According to r²SCAN, an O atom (bonded to 1 In and 3 Zn; 3.07 Å from the defect) at interstitial H (charge -1; as H on metal; nearest metals Zn at 1.6 Å, Zn at 1.8 Å, Zn at 1.8 Å, Zn at 2.5 Å and Zn at 3.3 Å) in a-InZnO (In:Zn = 1:3) (remark: not checked against measurements; a learned potential made the glass; usually not the lowest form at this charge; without the cell's charged background, about 0.2 eV higher per unit of positive charge; with the core hole its sign may differ) has an O 1s XPS binding energy shift (initial-state approximation) referenced to the mean of all O sites in the defect-free film of -0.10 eV and an initial-state ΔBE(O 1s) vs. the same atom without the defect of -0.03 eV.
According to r²SCAN, an O atom (bonded to 1 Ga and 2 Zn; 3.78 Å from the defect) at an O vacancy (charge +2; the missing O was bonded to 2 In and 1 Zn; nearest metals Zn at 2.0 Å, In at 2.5 Å, In at 2.6 Å, Zn at 2.8 Å and Zn at 3.0 Å) in a-InGaZnO4 (cooling rate 270 K/ps) (remark: not checked against measurements; a learned potential made the glass; includes a lasting rearrangement of the glass; without the cell's charged background, about 0.2 eV higher per unit of positive charge; with the core hole its sign may differ) has an O 1s XPS binding energy shift (initial-state approximation) referenced to the mean of all O sites in the defect-free film of -0.36 eV and an initial-state ΔBE(O 1s) vs. the same atom without the defect of -0.26 eV.
At the r²SCAN level, an O atom (bonded to 1 In, 1 Ga and 1 Zn; to 1 In, 1 Ga and 2 Zn without the defect; 3.25 Å from the defect) at interstitial H (charge -1; as a hydroxyl; nearest metals Ga at 2.4 Å, In at 2.6 Å, Zn at 2.9 Å, Ga at 3.1 Å and Ga at 3.3 Å) in amorphous mixed oxide of indium, gallium and zinc in the atomic proportions 1:1:2 (remark: not checked against measurements; a learned potential made the glass; metals trap two of the electrons, and in HSE06 such forms are almost never as stable as charge +1; includes a lasting rearrangement of the glass; without the cell's charged background, about 0.2 eV higher per unit of positive charge; with the core hole its sign may differ) shows an O 1s XPS binding energy shift (initial-state approximation) referenced to the mean of all O sites in the defect-free film of -0.06 eV and an initial-state ΔBE(O 1s) vs. the same atom without the defect of -0.43 eV.
At the r²SCAN level, an O atom (bonded to 1 Ga and 3 Zn; 3.12 Å from the defect) at an O vacancy (charge 0; the missing O was bonded to 2 In, 1 Ga and 1 Zn; nearest metals Ga at 1.5 Å, In at 1.9 Å, Zn at 2.0 Å, In at 2.6 Å and Ga at 3.0 Å) in amorphous mixed oxide of indium, gallium and zinc in the atomic proportions 3:1:2 (remark: not checked against measurements; a learned potential made the glass; with the core hole its sign may differ) shows an O 1s XPS binding energy shift (initial-state approximation) referenced to the mean of all O sites in the defect-free film of 0.68 eV and an initial-state ΔBE(O 1s) vs. the same atom without the defect of 0.01 eV.
According to r²SCAN, an O atom (neighbours Zn at 1.98 Å (which has 5 O), In at 2.19 Å (5 O), In at 2.24 Å (6 O), In at 2.37 Å (6 O); 2.38 Å from the defect) at an O vacancy (charge +2; the missing O was bonded to 2 In and 1 Zn; nearest metals In at 2.1 Å, Zn at 2.2 Å, In at 2.6 Å, In at 3.3 Å and In at 3.4 Å) in amorphous mixed oxide of indium, gallium and zinc in the atomic proportions 10:1:1 (remark: not checked against measurements; a learned potential made the glass; without the cell's charged background, about 0.2 eV higher per unit of positive charge; with the core hole its sign may differ) has an O 1s XPS binding energy shift (initial-state approximation) referenced to the mean of all O sites in the defect-free film of -0.11 eV and an initial-state ΔBE(O 1s) vs. the same atom without the defect of 0.58 eV.
According to r²SCAN, an O atom (bonded to 2 Ga and 1 Zn; 3.56 Å from the defect) at interstitial H (charge -1; as a hydroxyl; nearest metals Ga at 2.5 Å, Ga at 2.6 Å, Ga at 2.9 Å, Ga at 3.0 Å and Zn at 3.2 Å) in amorphous mixed oxide of indium, gallium and zinc in the atomic proportions 1:2:1 (remark: not checked against measurements; a learned potential made the glass; metals trap two of the electrons, and in HSE06 such forms are almost never as stable as charge +1; without the cell's charged background, about 0.2 eV higher per unit of positive charge; with the core hole its sign may differ) has an O 1s XPS binding energy shift (initial-state approximation) referenced to the mean of all O sites in the defect-free film of 0.14 eV and an initial-state ΔBE(O 1s) vs. the same atom without the defect of 0.04 eV.
At the r²SCAN level, an O atom (bonded to 4 In; 2.67 Å from the defect) at an O vacancy holding two H (charge +2; as one H on metal and a hydroxyl; the missing O was bonded to 4 In; nearest metals In at 1.9 Å, In at 2.2 Å, In at 2.3 Å, In at 2.5 Å and In at 3.7 Å) in non-crystalline In2O3 (remark: not checked against measurements; a learned potential made the glass; without the cell's charged background, about 0.2 eV higher per unit of positive charge; with the core hole its sign may differ) shows an O 1s XPS binding energy shift (initial-state approximation) referenced to the mean of all O sites in the defect-free film of 0.13 eV and an initial-state ΔBE(O 1s) vs. the same atom without the defect of 0.30 eV.
At the r²SCAN level, an O atom (bonded to 3 In; to 3 In and 1 Ga without the defect; 2.71 Å from the defect) at an O vacancy (charge 0; the missing O was bonded to 2 In and 2 Ga; nearest metals Ga at 1.5 Å, Ga at 1.7 Å, In at 2.3 Å, In at 2.4 Å and Ga at 3.4 Å) in amorphous mixed oxide of indium, gallium and zinc in the atomic proportions 4:1:1 (remark: not checked against measurements; a learned potential made the glass; the structure isn't a minimum in HSE06; with the core hole its sign may differ) shows an O 1s XPS binding energy shift (initial-state approximation) referenced to the mean of all O sites in the defect-free film of 0.36 eV and an initial-state ΔBE(O 1s) vs. the same atom without the defect of 0.03 eV.
At the r²SCAN level, an O atom (bonded to 3 Ga; 3.01 Å from the defect) at an O vacancy (charge +2; the missing O was bonded to 1 Ga and 2 Zn; nearest metals Zn at 2.4 Å, Zn at 2.6 Å, Ga at 2.8 Å, Ga at 3.4 Å and Ga at 3.4 Å) in amorphous mixed oxide of indium, gallium and zinc in the atomic proportions 1:3:2 (remark: not checked against measurements; a learned potential made the glass; without the cell's charged background, about 0.2 eV higher per unit of positive charge; with the core hole its sign may differ) shows an O 1s XPS binding energy shift (initial-state approximation) referenced to the mean of all O sites in the defect-free film of 0.74 eV and an initial-state ΔBE(O 1s) vs. the same atom without the defect of 0.16 eV.
At the r²SCAN level, an O atom (bonded to 4 In; 3.09 Å from the defect) at interstitial H (charge +1; as a hydroxyl; nearest metals In at 2.6 Å, In at 2.7 Å, In at 2.9 Å, In at 3.0 Å and In at 3.2 Å) in a-InZnO (In:Zn = 5:1) (remark: not checked against measurements; a learned potential made the glass; without the cell's charged background, about 0.2 eV higher per unit of positive charge; with the core hole its sign may differ) shows an O 1s XPS binding energy shift (initial-state approximation) referenced to the mean of all O sites in the defect-free film of 0.48 eV and an initial-state ΔBE(O 1s) vs. the same atom without the defect of 0.06 eV.
According to r²SCAN, an O atom (bonded to 3 In and 1 Zn; 3.73 Å from the defect) at interstitial H (charge -1; as a hydroxyl; nearest metals In at 2.6 Å, In at 2.6 Å, In at 3.2 Å, Ga at 3.3 Å and Zn at 3.7 Å) in amorphous In-Ga-Zn oxide (In:Ga:Zn = 3:1:1) (remark: not checked against measurements; a learned potential made the glass; metals trap two of the electrons, and in HSE06 such forms are almost never as stable as charge +1; without the cell's charged background, about 0.2 eV higher per unit of positive charge; with the core hole its sign may differ) has an O 1s XPS binding energy shift (initial-state approximation) referenced to the mean of all O sites in the defect-free film of -0.09 eV and an initial-state ΔBE(O 1s) vs. the same atom without the defect of -0.04 eV.
At the r²SCAN level, an O atom (bonded to 3 In and 1 Ga; 3.06 Å from the defect) at interstitial H (charge -1; as H on metal; nearest metals In at 1.7 Å, In at 2.1 Å, Zn at 2.5 Å, In at 3.2 Å and In at 3.4 Å) in amorphous In-Ga-Zn oxide (In:Ga:Zn = 2:1:1) (remark: not checked against measurements; a learned potential made the glass; usually not the lowest form at this charge; includes a lasting rearrangement of the glass; without the cell's charged background, about 0.2 eV higher per unit of positive charge; with the core hole its sign may differ) shows an O 1s XPS binding energy shift (initial-state approximation) referenced to the mean of all O sites in the defect-free film of 0.19 eV and an initial-state ΔBE(O 1s) vs. the same atom without the defect of -0.04 eV.